First-principles data

According to PBEsol ΔSCF on r2SCAN+rVV10 geometries, a Cl atom (bonded to P) of intact adsorbed PCl3 on hydroxylated monoclinic HfO2(-111), with 2.3 terminal OH and 2.3 bridging OH per nm² (coverage 0.76 per nm²) (remark: not checked against measurements; at best metastable, as a reacted form is lower) has a Cl 2p3/2 binding energy shift relative to Cl bonded to P in gas-phase PCl3 of -1.20 eV.